DFT results

| Compound | Symmetry | Method | Magnetic moment [μB per atom] |
|---|---|---|---|
| B2Ni5O10Zr | Pmc21 | r2SCAN+U | 0.11 |
| Mn5O24P6V | P1 | r2SCAN+U | 0.06 |
| Mn6Ti5W | Cmmm | r²SCAN | 0.25 |
| Ag3La2Mg6 | P-62m | r²SCAN | 0.04 |
| TaVI6 | P-31m | r2SCAN+U+rVV10 | 0.25 |
| Co5GaMg2Si2 | P4/mbm | r²SCAN | 0.00 |
| GeMnPdRh | I-4m2 | r²SCAN | 0.00 |
| Ca2GdRuO6 | Pc | r²SCAN | 0.00 |
| Ga6Mn6Zr | Imm2 | r²SCAN | 0.00 |
| CoNiRh2 | P4/mmm | r²SCAN | 1.22 |
| Y3Co3In | Cmcm | r²SCAN | 0.00 |
| Rh3PdPt3 | R-3 | r²SCAN | 0.61 |
| CsK2PuBr6 | P21/c | r2SCAN+U | 0.50 |
| Br3CsMn | P63/mmc | r2SCAN+U+rVV10 | 0.00 |
| AgCr2S4 | Fd-3m | r²SCAN | 0.73 |
| KRhS4U2 | Cmcm | r²SCAN | 0.58 |
| Ac2PuRb3Te6 | C2/m | r2SCAN+rVV10 | 0.42 |
| N6PuSr3Y2 | C2/m | r²SCAN | 0.17 |
| RuSc2Y | Cmcm | r²SCAN | 0.14 |
| CrMo5W2 | P2/m | r²SCAN | 0.00 |
| IrK2Na2O4 | P21/c | r²SCAN | 0.00 |
| Bi3S8Tl3U | R-3m | r2SCAN+rVV10 | 0.00 |
| Co3Ge4RuSr2 | P-4m2 | r²SCAN | 0.00 |
| Mg3Mn2O8 | Cmce | r2SCAN+U | 0.00 |